First-principles data

Compound, Symmetry, Method, ΔEf [eV/atom]
Fr2Pb2O3, I213, r2SCAN+rVV10, -1.4
Al2GaB28, "P1, triclinic", DFT (r2SCAN), 0.0
Pt3Pd2Rh, "P4/mmm, tetragonal", DFT (r2SCAN), 0.0
In2BaAs, "P4mm, tetragonal", r2SCAN+rVV10, -0.7
GaInAgMg, "R3m, rhombohedral", DFT (r2SCAN), -0.1
GaAu, "Cmcm, orthorhombic", DFT (r2SCAN), -0.2
Ag2Au9Ga4, P-3m1, DFT (r2SCAN), -0.1
La3Sb2O, Pnma, r2SCAN+rVV10, -2.1